ZnC₄H₄O₄ (C2), nitrogen replacing carbon (3-fold site), 1 in every 16 substituted by DFT (r2SCAN) -> substitution energy 3.90 eV
BiB₂O₄F (P3₂), germanium replacing boron (next to 1 F and 3 O), 1 in every 6 substituted by r2SCAN+D3(BJ) -> substitution energy 4.55 eV
Ta3MnSe8 (Imm2), Bi substituting for Se (site 4 of 4), 1 in 16 by DFT (PBEsol) (remark: not the ground state; doubtful: it includes the strain energy of another functional's geometry) -> substitution energy 1.08 eV
Ti2Ag (I4/mmm), In substituting for Ti, 1 in 18 by DFT (r2SCAN) -> substitution energy -0.10 eV
super-Cmcm InSb, copper replacing indium (site 2 of 2), 1 in every 12 substituted by DFT (PBEsol) -> substitution energy 0.87 eV
Ti₂Hf₃Se₈Te₂, sulfur replacing selenium (site 1 of 8) in a sheet, 1 in every 16 substituted by optPBE-vdW (remark: doubtful: it includes the strain energy of another functional's geometry) -> substitution energy -0.49 eV
InAg₂MgF₇ (Imma), aluminum replacing indium, 1 in every 4 substituted by r2SCAN+D3(BJ)-ATM -> substitution energy -4.34 eV
Ta₂Si (I4/mcm), ruthenium replacing tantalum, 1 in every 16 substituted by hybrid DFT (HSE06) -> substitution energy 0.40 eV
Hf3CN2 (P4/mmm), Sn substituting for Hf (next to 2 C and 4 N), 1 in 24 by DFT (PBEsol) -> substitution energy 6.10 eV
NiPtRhW (I4̄m2), copper replacing platinum, 1 in every 8 substituted by hybrid DFT (HSE06) (remark: doubtful: it includes the strain energy of another functional's geometry) -> substitution energy 1.34 eV
Al (I4/mmm), substitutional indium, 1 in every 36 substituted by hybrid DFT (HSE06) -> substitution energy 0.74 eV
MgSc3Pt2 (Pmc21), Ti substituting for Sc (site 1 of 3), 1 in 12 by r2SCAN-L (remark: doubtful: it includes the strain energy of another functional's geometry) -> substitution energy 0.86 eV
PtZrSe₄ (C2/m), iodine replacing selenium (next to 3 Pt), 1 in every 24 substituted by PET-MAD-S 1.6+D3(BJ) (machine-learned potential) -> substitution energy 0.47 eV
Ge8S3Se4Te (Cm), Br substituting for Se (site 2 of 4), 1 in 12 by DFT (PBEsol) -> substitution energy 0.45 eV
C15 LaRh2 (Fd-3m), Au substituting for Rh, 1 in 16 by optPBE-vdW (remark: doubtful: it includes the strain energy of another functional's geometry) -> substitution energy -0.06 eV
K2RuBr6 (Fm-3m), S substituting for Br, 1 in 24 by DFT (r2SCAN) (remark: doubtful: the cells may be in different spin or electronic states, so their differences needn't come from the stated change) -> substitution energy 1.11 eV
NaCuZrS3 (Cmcm), Co substituting for Cu, 1 in 6 by DFT (r2SCAN) -> substitution energy 0.19 eV
Al₄MgCa (F4̄3m), yttrium replacing calcium, 1 in every 8 substituted by DFT (PBEsol) -> substitution energy -0.63 eV
HfZrCu2Sn4 (P4mm), Y substituting for Zr, 1 in 4 by rVV10 (remark: doubtful: it includes the strain energy of another functional's geometry) -> substitution energy -0.62 eV
Pt₂VSe₄Te₂ (C2/m), bismuth replacing tellurium, 1 in every 6 substituted by rVV10 -> substitution energy 0.06 eV
AuLaSb (P6₃/mmc), cadmium replacing antimony, 1 in every 12 substituted by BEEF-vdW (remark: doubtful: it includes the strain energy of another functional's geometry) -> substitution energy 1.51 eV
InAgSe₂ (R3̄m), gold replacing indium, 1 in every 7 substituted by DFT (r2SCAN) -> substitution energy 1.66 eV
ordered Sn₀.₆Ge₀.₄Se₂ (P3̄m1), gallium replacing tin (site 2 of 2), 1 in every 9 substituted by hybrid DFT (HSE06) (remark: doubtful: it includes the strain energy of another functional's geometry) -> substitution energy 0.82 eV
tetragonal NbYO₄ (I4₁/a), indium replacing yttrium, 1 in every 8 substituted by DFT (r2SCAN) -> substitution energy 6.25 eV
CaF₂ (Pnma), scandium replacing calcium, 1 in every 8 substituted by DFT (r2SCAN) -> substitution energy 2.27 eV
YSi₂ (P6/mmm), calcium replacing yttrium, 1 in every 8 substituted by DFT (r2SCAN) -> substitution energy 0.74 eV
Pd₃PtTe₈ (C2/m), phosphorus replacing tellurium (site 2 of 3), 1 in every 24 substituted by DFT (r2SCAN) -> substitution energy 0.69 eV
CaSnO3 (Pnma), Na substituting for Ca, 1 in 8 by r2SCAN+D3(BJ)-ATM -> substitution energy 5.51 eV
NiAgCu2In2 (P3m1), Pd substituting for Ag, 1 in 6 by DFT (r2SCAN) -> substitution energy -0.83 eV
TiMoMn4 (F-43m), Cd substituting for Mn, 1 in 16 by DFT (LDA) (remark: doubtful: it includes the strain energy of another functional's geometry) -> substitution energy 2.40 eV
SnSb₂Te₄ (R3̄m), mercury replacing antimony, 1 in every 8 substituted by rVV10 -> substitution energy 0.41 eV
alpha-P₃N₅ (C2/c), arsenic replacing nitrogen (site 2 of 3), 1 in every 20 substituted by r2SCAN+D3(BJ) -> substitution energy 3.86 eV